Simulation summary

At the DFT-r2SCAN level, La$_{2}$AlSn$_{2}$ (C2/m, No. 12) shows a mean Bader atomic volume of lanthanum of 25.9 Å^3, a mean Bader atomic volume of aluminum of 19.0 Å^3 and a mean Bader atomic volume of tin of 38.3 Å^3. According to DFT-r2SCAN, Nd$_{3}$NiGaSe$_{7}$ (P6$_{3}$, No. 173) has a ⟨q$_{Bader}$⟩(Nd) of 1.90 e, a ⟨q$_{Bader}$⟩(Ni) of 0.69 e, a ⟨q$_{Bader}$⟩(Ga) of 1.09 e and a ⟨q$_{Bader}$⟩(Se) of -1.07 e. At the r2SCAN+U level, Ca$_{2}$CrZrO$_{6}$ (P2$_{1}$/c, No. 14) shows a first-order pressure coefficient of the electronic gap of 1.7 meV/GPa, a calculated band gap volume deformation potential of -0.30 eV, a calculated volume deformation potential of the minimum direct band gap of -0.13 eV, a normalized volume derivative of the magnetic moment, (V/M)(dM/dV) of 0.42 and a bulk modulus −V(∂P/∂V) of 179 GPa. At the DFT-r2SCAN level, CoNi$_{2}$Bi$_{2}$S$_{2}$ (C2/m, No. 12) shows a Co 3d PDOS at E$_{F}$ (states/eV/Co atom) of 0.59, a Ni 3d PDOS at E$_{F}$ (states/eV/Ni atom) of 0.23, a Bi 6s PDOS at E$_{F}$ (states/eV/Bi atom) of 0.016, a Bi 6p PDOS at E$_{F}$ (states/eV/Bi atom) of 0.28 and a S 3p PDOS at E$_{F}$ (states/eV/S atom) of 0.14. According to r2SCAN+rVV10, AuSbSe (C2/c, No. 15) has a C$_{46}$ of -0.8 GPa. At the DFT-HSE06 level, AgMoAsO$_{6}$ (P-31c, No. 163) shows a calculated electronic band gap of 1.02 eV. At the DFT-r2SCAN level, Pd$_{2}$Cu$_{2}$P (Ccc2, No. 37) shows a nearest-neighbour Cu–P distance of 2.29 Å and a nearest-neighbour Pd–P distance of 2.36 Å. According to DFT-r2SCAN, Zr$_{3}$Rh$_{2}$Ga$_{4}$ (P-6, No. 174) has an intensity reflection coefficient at 450 nm of 49 %, an intensity reflection coefficient at 550 nm of 55 %, an intensity reflection coefficient at 633 nm of 57 % and an intensity reflection coefficient at 650 nm of 57 %. At the DFT-r2SCAN level, V$_{2}$Rh$_{2}$Au (P4/mbm, No. 127) shows a DOS at E$_{F}$ with SOC of 0.79 per eV per atom. According to DFT-r2SCAN, YNi$_{4}$Au$_{8}$ (I4/mmm, No. 139) has an Y 4d PDOS at E$_{F}$ (states/eV/Y atom) of 0.27, a Ni 3d PDOS at E$_{F}$ (states/eV/Ni atom) of 1.04 and an Au 5d PDOS at E$_{F}$ (states/eV/Au atom) of 0.11. According to DFT-r2SCAN, Li3YPu2S6 (C2/m) has a mean Bader atomic volume of lithium of 4.0 Å^3, a mean Bader atomic volume of yttrium of 14.3 Å^3, a mean Bader atomic volume of plutonium of 20.0 Å^3 and a mean Bader atomic volume of sulfur of 31.3 Å^3. At the DFT-r2SCAN level, Ca$_{2}$LaMg$_{5}$ (I4/mmm, No. 139) shows a Drude plasma energy ħΩ_p of 3.06 eV, a root-mean-square Fermi velocity of 4.22 ×10⁵ m/s, a product of electrical resistivity ρ and carrier mean free path λ of 24.1 ×10⁻¹⁶ Ω m², a minimum plasma energy ħω_p of 2.91 eV, a maximum Drude plasma frequency of 3.13 eV and a product of resistivity and electron mean free path along the most favourable axis of 23.6 ×10⁻¹⁶ Ω m². According to r2SCAN shifted to the HSE06 gap, Ba$_{2}$SrWO$_{6}$ (P2$_{1}$/c, No. 14) has an optical absorption edge at 1 μm⁻¹ (direct transitions only) of 4.80 eV, a calculated onset–gap separation (E$_{onset}$ − E$_{gap}$) of 0.41 eV, an optical absorption edge at 10 μm⁻¹ (direct transitions only) of 4.98 eV, a direct contribution to the absorption coefficient at 589 nm of 0.00 per μm and an ideal solar cell efficiency for a 0.5 μm thick absorber with direct absorption only of 0.0 %. According to DFT-r2SCAN, MgAl3 (P63/mmc) has a mean Bader atomic volume of magnesium of 6.0 Å^3 and a mean Bader atomic volume of aluminum of 21.1 Å^3. According to DFT-r2SCAN, CaGaTeO$_{5}$ (C2/c, No. 15) has a formation enthalpy of -1.92 eV/atom. According to DFT-r2SCAN, Sc(HPO$_{4}$)(H$_{2}$PO$_{4}$)·H$_{2}$O (P2$_{1}$/c, No. 14) has an E$_{hull}$ of 14 meV atom⁻¹, a cohesive energy (E$_{coh}$) of 4.88 eV/atom and a mass per unit volume of 2.41 g/cc.